First-principles data

PBE gives YNbO4 in P21 an electron band mass of 2.01 m_e.